Simulation summary

Na3TeF (Pm-3m) by SCAN0 -> calculated minimum direct band gap 4.579 eV
ScHAt₂ (P6₃/mmc) by DSH -> calculated minimum direct band gap 3.375 eV
MgInGaTe₄ (I-4) by HSE06 -> calculated minimum direct band gap 2.115 eV, hole effective mass (harmonic mean over directions) 0.306 m_0
cubic double perovskite Sr₂AlTaO₆, uniaxial strain ε = -2.4% along [001] by ωB97X -> calculated minimum direct band gap 10.33 eV, E(ε) − E(0) 5.683 meV atom⁻¹, uniaxial normal stress (compression negative) -6.408 GPa
Li5NBr2 (Immm) by r2SCAN -> calculated minimum direct band gap 2.904 eV
ordered In₀.₂₅Ga₀.₅Al₀.₂₅P (Amm2) by HSE06 -> calculated minimum direct band gap 2.149 eV
Be₃ZnO₄ (I-42m) by WC -> calculated minimum direct band gap 4.357 eV
ordered Mg₀.₅Zn₀.₅Se (P-4m2), under +1.5% shear between [100] and [001] by PBEsol+D3(BJ) -> calculated minimum direct band gap 1.975 eV